DFT results

Crystal; Symmetry; Case; Functional; Remark; Result
BaAg2TiF8; P2/m; -; r2SCAN meta-GGA; -; "shortest bond length from Ba to its first coordination sphere 2.611 angstrom; longest Ba–neighbour distance in the first coordination sphere 2.741 angstrom"
K2NiF4-type Ba2ZrO4; -; shear strain of +4.5% between the [110] and [001] directions; HSE06 hybrid DFT; doubtful: two programs disagree under PBEsol; shortest bond length from Ba to its first coordination sphere 2.625 angstrom